Calculated properties

thermal ALD, film: RuAl, starting surface: RuAl(100), Al-terminated, pulse sequence: Ru(CO)5, Al(CH3)3, H2 (doses: 10 Pa for 2 s then 100 Pa for 10 s then 100 Pa for 10 s, with 5 s purges) was studied in a mean-field microkinetic model on r2SCAN+rVV10//rev-vdW-DF2 (worse than guessing on published processes) (remark: this model missed its lab check; growth from the precursor alone may be false; the model has no sink for the precursor's carbon, so any that stays limits growth; the cycles deposit an excess of the co-reactant's metal, with solid Al2O3 favoured; the co-reactant alone keeps depositing its own metal), where its net per-cycle Al growth at 400 °C equals 12 atoms/nm² and its net per-cycle Ru growth at 400 °C equals 0.0089 atoms/nm².